First-principles data

Mo1 S2, atomically thin sheet, -1% biaxial strain in its plane | DFT-PBE | energy relative to the unstrained cell: 3.030 meV/atom | mean in-plane stress, positive in tension: -1.450 N/m
PbSnSeTe (P4/mmm), +1% uniaxial strain along [110] | DFT (LDA) | energy relative to the unstrained cell: 1.159 meV/atom | uniaxial stress, positive in tension: 1.365 GPa
Ge9 Si7 (P3m1), +1.5% biaxial strain in the (10-10) plane, other dimensions held | MACE-MPA-0 (machine-learned potential) | energy relative to the unstrained cell: 5.756 meV/atom | mean in-plane stress, positive in tension: 2.698 GPa
Lu1 O3 Sc1 (P3m1), +3.6% biaxial strain in the (0001) plane, other dimensions held | SevenNet-0 (machine-learned potential) | energy relative to the unstrained cell: 37.82 meV/atom | mean in-plane stress, positive in tension: 12.77 GPa
F2 H1 K1 (I4/mcm), -0.75% uniaxial strain along [100] | DFT (LDA) | energy relative to the unstrained cell: 0.175 meV/atom | uniaxial stress, positive in tension: -0.357 GPa
Hf1 O6 Sr2 Ti1 (Amm2), +2% biaxial strain in the (001) plane | PET-OMAD-S+D3(BJ) (machine-learned potential) | energy relative to the unstrained cell: 9.744 meV/atom | mean in-plane stress, positive in tension: 6.016 GPa
alpha-SnO (P4/nmm), -2% biaxial strain in the (001) plane | vdW-DF (remark: doubtful: it relaxed to a cell whose proportions differ from the given one's by over 8%) | energy relative to the unstrained cell: 6.904 meV/atom | mean in-plane stress, positive in tension: -2.716 GPa
wurtzite AlSb, +2.25% shear strain between [11-20] and [0001] | DFT (LDA) | energy relative to the unstrained cell: 1.134 meV/atom | shear stress: 0.569 GPa